DFT results

- vacancy-ordered double perovskite K2TiCl6 in Fm-3m: r2SCAN+rVV10 net magnetic moment μ 0.00 μB per atom
- CuPdO2 in P4_2/mmc: r²SCAN net magnetic moment μ 0.00 μB per atom
- BaCu3Se3 in C2/m: r2SCAN+rVV10 net magnetic moment μ 0.00 μB per atom
- Au2In2TeS3 in C2: r²SCAN net magnetic moment μ 0.00 μB per atom
- HfRhGa2 in Cmcm: r²SCAN net magnetic moment μ 0.00 μB per atom
- La2ZnNiO6 in R-3: r2SCAN+U net magnetic moment μ 0.00 μB per atom
- Mn5FeCo6 in Cmmm: r²SCAN net magnetic moment μ 2.10 μB per atom
- Cu4Zn5 in P4/mmm: r2SCAN+rVV10 net magnetic moment μ 0.00 μB per atom
- CaV3O8 in P2_1/m: r2SCAN+U (remark: the magnetic order is undecided) net magnetic moment μ 0.08 μB per atom
- Dy3P2 in P-3m1: rev-vdW-DF2 (remark: 4f moments left out) net magnetic moment μ 0.00 μB per atom
- Fe3Sn7 in Im-3m: r²SCAN net magnetic moment μ 0.00 μB per atom
- InGeSe3 in P-31m: vdW-DF3-opt2 net magnetic moment μ 0.00 μB per atom
- La3PtSn3 in Pmmn: r²SCAN net magnetic moment μ 0.00 μB per atom
- lithium zinc arsenide (LiZnAs) in P4/nmm: r²SCAN net magnetic moment μ 0.00 μB per atom
- Ca7Zr8Sn(BO3)16 in R-3: PBE0 net magnetic moment μ 0.00 μB per atom
- La2Co2Te in P63/mmc: r²SCAN (remark: the magnetic order is undecided) net magnetic moment μ 0.45 μB per atom